Calculated properties

Compound; Symmetry; Case; Theory; CBM depth below vacuum [eV]
YLuO3; P3m1; (11-20) surface, 7.3 Å film; HSE06@PBE; 1.51
monoclinic Ga₃SSe₂; Cm, no. 8; two-dimensional structure, 1 layer; DFT-PBE; 3.80
Al2AsBi; P3m1; (11-20) surface, 4.2 Å film; DFT-PBEsol; 3.69
zinc blende BP(110) surface; -; 9.6 Å film; PBEsol+D3; 5.18